First-principles data

Within DFT (PBEsol), In_W in intermetallic WRh3 (No. 194) (1 in 6) is found to have a substitution energy of 0.40 eV.